compound	symmetry	case	method	result
zinc-blende InP	F-43m	pair made of substitutional Cd on the In site and substitutional Se on the P site, charge state 0	r²SCAN	mean Bader charge on 3 P atoms at 3.2 Å from the defect centre -0.81 e; mean Bader charge on 3 In atoms at 3.4 Å from the defect centre 0.85 e; mean Bader charge on 5 In atoms at 4.4 Å from the defect centre 0.82 e; mean Bader charge on 3 In atoms at 5.2 Å from the defect centre 0.82 e
zinc-blende GaP	F-43m	pair made of substitutional Te on the P site and a P vacancy, charge state +2	r²SCAN	mean Bader charge on 2 P atoms at 5.0 Å from the defect centre -0.78 e; net atomic charge from Bader analysis for one P atom 5.1 Å from the center of the defect -0.78 e; net atomic charge from Bader analysis for one P atom 5.5 Å from the center of the defect -0.77 e